DFT results

[r2SCAN meta-GGA] CuInTeS (P1): volume = 25.5 Å³ per atom
[DFT (PBEsol)] Ag7Au4Sb (C2/m), (110) face, film 11.2 angstroms in thickness: surface energy = 1.08 J/m²